DFT results

With r2SCAN+rVV10, we obtain for the (11-20) face of Cu<sub>2</sub>O<sub>4</sub>ScY (P-3m1) (5.0 Å film) a surface energy of 1.31 J/m².
Calculations on the (010) face of CdSe<sub>4</sub>TeZn<sub>4</sub> (Imm2) (8.2 Å film) with HSE yield a computed band gap of 1.93 eV.